Computed values

We ran r2SCAN's bands fitted to HSE06's (with spin-orbit coupling) on Al2GaAgSb2Te2 (space group P-4m2, tetragonal) (temperature: 900, bands: hse06, carriers: electrons, doping: 19) and found that its HSE06 band gap of the underlying bands, including spin–orbit coupling is 1.04 eV.
When ScSiTe3 (space group R-3, rhombohedral) (temperature: 600, bands: hse06, carriers: electrons, doping: 19) is calculated with r2SCAN's bands fitted to HSE06's (with spin-orbit coupling), the HSE06 band gap of the underlying bands, including spin–orbit coupling is 1.05 eV.
We ran r2SCAN's bands fitted to HSE06's (with spin-orbit coupling) on ZnTl2SiTe4 (space group I-42m, tetragonal) (temperature: 900, bands: hse06, carriers: holes, doping: 19) and found that its HSE06 band gap of the underlying bands, including spin–orbit coupling is 0.74 eV.
We ran r2SCAN's bands fitted to HSE06's (with spin-orbit coupling) on AgZnAuSiTe4 (space group I-4) (temperature: 600, bands: hse06, carriers: holes, doping: 19) and found that its HSE06 band gap of the underlying bands, including spin–orbit coupling is 0.82 eV.
When ordered Sn0.5Ge0.5S (space group R3m, rhombohedral) (temperature: 900, bands: hse06, carriers: holes, doping: 19) is calculated with r2SCAN's bands fitted to HSE06's (with spin-orbit coupling), the HSE06 band gap of the underlying bands, including spin–orbit coupling is 1.23 eV.
When TiCu3NaSe4 (space group Cm, monoclinic) is calculated with r2SCAN's bands fitted to HSE06's (with spin-orbit coupling), the HSE06 band gap of the underlying bands, including spin–orbit coupling is 1.95 eV.
When WK3N3 (space group Cmcm, orthorhombic) (temperature: 600, bands: hse06, carriers: holes, doping: 19) is calculated with r2SCAN's bands fitted to HSE06's (with spin-orbit coupling), the HSE06 band gap of the underlying bands, including spin–orbit coupling is 2.47 eV.
We ran r2SCAN's bands fitted to HSE06's (with spin-orbit coupling) on RuTe2 (space group Pa-3, cubic) (temperature: 600, bands: hse06, carriers: holes, doping: 21) and found that its HSE06 band gap of the underlying bands, including spin–orbit coupling is 0.72 eV.